formula & case & method & remark & principal ⁶⁹Ga hyperfine value (smallest in size) [MHz] & principal ⁶⁹Ga hyperfine value (middle in size) [MHz] & principal ⁶⁹Ga hyperfine value (largest in size) [MHz] \\
\hline
monoclinic gallium(III) oxide & calcium–hydrogen complex (Ca_Ga–H_i), charge +1, spin 1/2, on the Ga site with 6 O at a mean 2.00 Å, about C1 symmetry, nucleus: Ga with 6 O at 1.94 to 2.07 Å, 2.07 Å from the atom with the most spin & HSE06 & the isotropic part lacks core polarization & -42.1 & -42.9 & -44.0 \\